{"formula": "MAX-phase Zr2InN", "case": "uniaxial strain ∥ [0001]: +1%", "xc": "HISS", "computed VBM–CBM gap [eV]": 0.0}
{"formula": "C24H12Br6", "sg": "#2", "xc": "r²SCAN+D3(BJ)", "remark": "doubtful: the cell isn't fully relaxed", "computed VBM–CBM gap [eV]": 1.4}
{"formula": "famatinite-type Cu3AsSe4", "xc": "AM05", "computed VBM–CBM gap [eV]": 0.0, "expt.": "band gap = 0.88 eV (298 K)"}
{"formula": "CoNiAl2", "sg": "#51", "case": "+1% (010) biaxial strain", "xc": "vdW-DF-cx", "computed VBM–CBM gap [eV]": 0.0}
{"formula": "Sc4In3N7", "sg": "#139", "case": "under an applied pressure of 12 GPa", "xc": "SOGGA11-X", "computed VBM–CBM gap [eV]": 3.3}
{"formula": "Li2RaGeSe4", "sg": "I-42m", "case": "-1.6% uniaxial strain along [100]", "xc": "DD-r²SCANH", "computed VBM–CBM gap [eV]": 2.9}
{"formula": "BiNi2GaO6", "sg": "R3", "case": "-3.6% biaxial strain in the (11-20) plane, other dimensions held", "xc": "r2SCAN", "computed VBM–CBM gap [eV]": 0.2}
{"formula": "In2Al5P7", "sg": "R3m", "xc": "HSE06", "computed VBM–CBM gap [eV]": 1.9}
{"formula": "C5H8BrIN2OTe", "sg": "#2", "xc": "SCAN0", "computed VBM–CBM gap [eV]": 3.6}
{"formula": "WReSe4", "case": "sheet", "xc": "rev-vdW-DF2", "computed VBM–CBM gap [eV]": 0.0}
{"formula": "RuO4", "sg": "#15", "case": "+1% (001) biaxial strain", "xc": "HSE06+D3", "computed VBM–CBM gap [eV]": 3.9}
{"formula": "C8H7NSe2", "sg": "P21", "xc": "HISS", "computed VBM–CBM gap [eV]": 2.3}
{"formula": "C7H7NO2S4", "sg": "#14", "xc": "HSE06+D3", "computed VBM–CBM gap [eV]": 2.2}
{"formula": "MoRu12", "sg": "Im-3", "xc": "MGGAC", "computed VBM–CBM gap [eV]": 0.0}
{"formula": "2H-NbS2", "case": "+1.5% (0001) biaxial strain", "xc": "LDA", "computed VBM–CBM gap [eV]": 0.0, "expt.": "unstrained NbS2 (2H, P63/mmc): band gap = 0 eV (a metal, no gap)"}
{"formula": "TiOsFeAl", "sg": "#216", "case": "+3.6% (001) biaxial strain", "xc": "WC", "computed VBM–CBM gap [eV]": 0.0}